{"compound": "trigonal TaTiTe₄", "space_group": "P3̄m1", "method": "r2SCAN+rVV10", "net spin moment [μB per atom]": 0.0}
{"compound": "monoclinic Co₆Zn₂Sr₁₂O₂₅", "space_group": "C2/m", "method": "r2SCAN+U", "net spin moment [μB per atom]": 0.0}
{"compound": "orthorhombic Rh₄NbMg₃", "space_group": "Pmmm", "method": "DFT (r2SCAN)", "net spin moment [μB per atom]": 0.0}
{"compound": "Zr2CuSi2", "space_group": "C2/m", "method": "DFT (r2SCAN)", "net spin moment [μB per atom]": 0.0}